Computed values

crystal, space group, case, theory, remark, result
Ni in place of one W atom in the top plane of the W(100) surface, -, -, BEEF-vdW on rescaled rev-vdW-DF2 geometries, the same calculation in rev-vdW-DF2 missed its lab check on pure metals, "Ni-for-W replacement energy (reference states: ferromagnetic solid for Ni, elemental solid for W) -0.76 eV; ΔE_seg (this site minus the equivalent site at 4.6 Å depth) -1.93 eV"
excess oxygen atom in a-Ti35Al15N50, -, "in one cell, at the most stable site, with nearby atoms Al 1.78, Ti 1.95, Ti 2.37, Ti 2.45 Å away, without zero-point energy", RPBE on rescaled r²SCAN geometries, "not checked against measurements; a most stable site has a host atom moved to another place, and a lower one may have been missed; a learned potential made the glass", solution energy per atom at the most stable site relative to triplet O2 gas -4.03 eV
monolayer MoS2 with 2.9 S atoms per nm² each replaced by 2 O, -, "removal of one surface atom as MoO3(g), 1.40 nm² cell", HSE06//r²SCAN+rVV10, "not checked against measurements; a rebuilt layer, which a real surface needn't reach; an upper bound; this coverage is unstable against its neighbours, or a lower structure was missed", "lowest-energy removal cost among the sites examined, any ligands taken off the surface 4.68 eV"
rutile GeO2, P42/mnm, "W on Ge's site, in its lowest form at each charge", HSE, the supercell may bias an open shell's anisotropy; not checked against measurements, "dΔE_f/dε for (001) in-plane biaxial strain (positive in tension), q = +1, εF = 0 at the VBM -50 meV/%; formation energy strain slope, uniaxial tension ∥ [100], q = +1, EF − E_VBM = 0 -14 meV/%"
diamond-cubic Ge, -, "Sb_Ge–Vac_Ge pair, net spin 1 μB at charge -2 and 0 μB at charge -3", HSE, "less sure for a partly filled level; depends on the cell's size; from an extrapolated curve; such barriers missed their lab check, and real ones can be far lower", "classical thermal barrier for hole capture from the 1D configuration-coordinate model, starting charge state -3 2.15 eV"
wurtzite GaN, P63mc, "P on N's site, charge +1, spin 1/2, about C1 symmetry, nucleus: Ga with 3 N at 1.90 to 1.92 Å and 1 P at 2.29 Å, 2.29 Å from the atom with the most spin", DD-PBE0 on HSE06 geometries, the isotropic part lacks core polarization, ⁶⁹Ga isotropic hyperfine coupling -111 MHz; anisotropic part (A∥ − a_iso)/2 of the ⁶⁹Ga hyperfine interaction 26.3 MHz
"amorphous multicomponent oxide with In, Ga and Zn cations in a mole ratio of 5:1:6", -, "In atom (bonded to 6 O; 3.91 Å from the defect) at an O vacancy holding one H (charge +1; as H on metal; the missing O was bonded to 1 In and 3 Zn; nearest metals Zn at 1.8 Å, In at 2.1 Å, Zn at 2.4 Å, Zn at 2.4 Å and In at 3.6 Å)", LAK on r²SCAN geometries, "such values missed their lab check, which had only other elements; a learned potential made the glass", quadrupole coupling constant C_Q of ¹¹⁵In 167 MHz
3C-CSi, -, "point defect Se_C, in its lowest form at each charge", r²SCAN, not checked against measurements, "relaxation volume in charge state +2 with the Fermi level at the valence band maximum 13.7 Å^3; relaxation volume ΔV_rel of the +2 charge state, Fermi energy at the conduction band edge 12.8 Å^3; dΔE_f/dε for (001) in-plane biaxial strain (positive in tension), q = +2, εF = 0 at the VBM -263 meV/%; formation energy strain slope, uniaxial tension ∥ [110], q = +2, EF − E_VBM = 0 -139 meV/%"
LaSi2, I4_1/amd, V_La–V_Si complex, r²SCAN, not checked against measurements; a lower path may exist, activation volume of migration along the c axis 7.0 Å^3; Vineyard attempt frequency along c 5.0 THz; unstable-mode frequency (magnitude) at the saddle point for diffusion along [001] 1.4 THz
F + Na system (two neutral atoms in free space), -, "lowest electronic state found, head-on collision, by centre-of-mass energy", scalar-relativistic r²SCAN, not checked against measurements, turning-point distance for a collision energy of 1000 eV 0.3059 Å; turning-point distance for a collision energy of 3000 eV 0.1751 Å
an isolated pair of neutral Si and S atoms, -, "lowest electronic state found, classical scattering by the repulsive part of the potential, S striking Si at rest, by laboratory energy", scalar-relativistic r²SCAN, not checked against measurements, stopping cross section due to elastic nuclear collisions at 214 eV 319 eV Å²; stopping cross section due to elastic nuclear collisions at 642 eV 509 eV Å²; stopping cross section due to elastic nuclear collisions at 2142 eV 772 eV Å²; stopping cross section due to elastic nuclear collisions at 6425 eV 948 eV Å²
H3PO4-assisted Si-O hydrolysis step in aqueous etching of SiO2 (modeled by the Si(OSiH3)2Cl-OSiH3 cluster), -, "3 further explicit waters, etchant at 1 mol/L, associative path", ωB97M-V/SMD//B3LYP-D4, this method missed its lab check; a structure keeps a stray imaginary mode, "relative Gibbs energy of intermediate 1 (adduct, 25 °C, separated reactants = 0) 42.7 kJ mol⁻¹"
amorphous InGaZnO4 of low density (4.75 g/cm³), -, "Zn atom (with a share of the trapped electrons; neighbours O at 1.96, 1.98 and 2.12 Å; nearest metal In at 2.58 Å; 1.74 Å from the defect) at an O vacancy (charge 0; the missing O was bonded to 1 In, 1 Ga and 1 Zn; nearest metals In at 1.5 Å, Zn at 1.7 Å, Ga at 2.7 Å, Zn at 2.9 Å and Zn at 3.5 Å)", HSE06 ΔSCF on r²SCAN geometries, not checked against measurements; a learned potential made the glass; includes a lasting rearrangement of the glass, Zn 2p core-level binding energy shift relative to the Zn average in the defect-free film -0.84 eV
a-Al2O3/a-In3GaZn2O8 stack, -, "O atom (bonded to 1 H at 1.01 Å, 1 Zn at 2.05 Å and 2 In at 2.19 to 2.34 Å; bonded to the added H; 4.0 Å into the amorphous In3GaZn2O8 from the interface) at an O vacancy with added 2 H (charge +4; 5.7 Å into the amorphous In3GaZn2O8 from the interface) in a stack", HSE, one small model of the interface; includes a wider rearrangement of the stack; the passivant doesn't stay bonded at the defect; the defect has rebonded away from its first site, ground-state O partial charge from intrinsic atomic orbitals -0.87 e
"F⁻-assisted reaction SiF3-OSiH3 + H2O (aq, Si-O cleavage, SiO2 cluster model)", -, "3 further explicit waters, etchant at 1 mol/L, associative path", PBE0-D3(BJ)/SMD//B3LYP-D4, this method missed its lab check; the change with temperature is unreliable, log10 of the Eyring rate constant per bond (s⁻¹) at 80 °C and 1 M etchant 4.3
a single Pt adatom on Pt(110), -, -, transition-state theory on RPBE with PBEsol's prefactor, "the same calculation in r2SCAN+rVV10 missed its lab check on barriers; the prefactor is assumed, and may be tenfold off", "atomic exchange rate per path, adatom with surface atom, at 25 °C 0.58 s⁻¹; atomic exchange rate per path, adatom with surface atom, at 100 °C 190 s⁻¹; atomic exchange rate per path, adatom with surface atom, at 250 °C 150000 s⁻¹; atomic exchange rate per path, adatom with surface atom, at 400 °C 5.8e+06 s⁻¹"
bare Si(100) in the p(2×2) buckled-dimer reconstruction, -, "C atom (bonded to 3 H and O) of intact adsorbed SiMe3(OMe), coverage 0.85 per nm²", r²SCAN on r²SCAN+rVV10 geometries, "at best metastable, as a reacted form is lower", initial-state Bader charge of C (no core hole) 0.35 e
beta-Ga2O3, -, "Vac_Ga–H_i pair, charge -1, spin 1/2, on the Ga site with 4 O at a mean 1.84 Å, about Cs symmetry, nucleus: Ga with 4 O at 1.83 to 1.87 Å, 3.24 Å from the atom with the most spin, mean of 2 alike", HSE, the isotropic part lacks core polarization, ⁶⁹Ga isotropic hyperfine coupling -3.08 MHz; anisotropic part (A∥ − a_iso)/2 of the ⁶⁹Ga hyperfine interaction 0.42 MHz
S vacancy with added 2 F near the interface of amorphous SiO2 on monolayer MoS2, -, 1.5 Å into the monolayer MoS2 from interface 1, r²SCAN+rVV10, one site in one model; a nearby site is lower; a lower state of another sort isn't counted; includes a wider rearrangement of the stack; not checked against measurements, "passivation energy gain relative to 2 free F atoms (positive = bound), for charge -2 both with and without the added atoms 8.14 eV"
reaction WOF2(g) → WOF(g) + F(g), -, -, CCSD(T)//ωB97X-D3(BJ), not checked against measurements, D_0 6.12 eV
electron-induced loss of a singly charged oxygen cation from gas-phase MnO2Cl leaving neutral MnOCl and 2 free electrons, -, -, PBE0-D3(BJ)//ωB97X-D3(BJ), not checked against measurements; a ground state's spin is unsure, thermochemical onset at 0 K 17.12 eV
SiCl2I2 adsorbed on Si/Ti-terminated C54-TiSi2(131) (axes a < b < c), -, -, RPBE//rev-vdW-DF2, "the same calculation in rev-vdW-DF2 missed its lab check; an adsorbate has partly split; some starts fell apart, so it may be short-lived", "binding energy to the surface (negative if bound) -1.00 eV; ΔE_form (ref. HCl(g), SiH4(g), HI(g), H2(g)) -3.50 eV"
Si2N2O, Cmc21, "vacancy of Si, net spin 0 μB at charge -2 and 1 μB at charge -3, in a metastable form at charge -3", HISS, this method missed its lab check, (3-/2-) thermodynamic transition level above the valence band edge 4.45 eV; (3-/2-) thermodynamic transition level below the conduction band edge 2.98 eV
elementary step Me-amd_ads + HCOOH_ads → HMe-amd_ads + HCOO_ads on the (10-11) facet of Ru, -, "HMe-amd: N,N'-dimethylacetamidine, Me-amd: N,N'-dimethylacetamidinate", RPBE//rev-vdW-DF2, not checked against measurements, ΔE_rxn (species adsorbed separately) -0.96 eV